Computed values

| Compound | Case | Method | Remark | ω_shear (rigid layers) [1/cm] | Rigid-layer LBM frequency [1/cm] |
|---|---|---|---|---|---|
| bilayer of α-In2Se3-type Ga2S3 (fourfold side down) on α-In2Se3-type Ga2S3 (fourfold side up) in AcBbA CbBaC stacking | sites lettered from the bottom, anions in capitals | rev-vdW-DF2 | not checked against measurements | 15.9 | 27.4 |